First-principles data

Crystal  Space group  Method  ΔH_f [eV/atom]
Ca₂MgN₂  I4/mmm  r2SCAN+rVV10  -0.84
CsAlTe₂  C2/c  DFT (PBE)  -0.86